Calculated properties

At the DFT-LDA level, NbMoS4 (P-6m2) ((0001) biaxial strain, ε = +2%) shows a total DOS at the Fermi energy of 0.452 states/eV per atom, an elastic strain energy of 11.34 meV atom⁻¹ and a half-trace of the in-plane stress tensor (compression negative) of 5.108 GPa. According to HSE06 hybrid DFT, a sheet of Bi3GaSe3Te3 has a computed energy gap of 1.02 eV.